1. single interstitial Sn atom in a-La2O3, Fermi level at the middle of the band gap: HSE06 on r2SCAN geometries (remark: not checked against measurements; a learned potential made the glass; this method may prefer other sites) most stable charge state 2 e
2. bixbyite In2O3, chromium substitutional on indium (Cr_In), charge +2, spin 1/2, on the In site with 6 O at a mean 2.19 Å, about C2 symmetry, nucleus: In with 6 O at 2.12 to 2.32 Å, 3.35 Å from the atom with the most spin, mean of 2 alike: DD-PBE0 on HSE06 geometries (remark: the isotropic part lacks core polarization) isotropic hyperfine coupling constant a_iso for ¹¹⁵In 58.2 MHz, ¹¹⁵In anisotropic HF coupling A_aniso (A∥ = A_iso + 2A_aniso) 3.01 MHz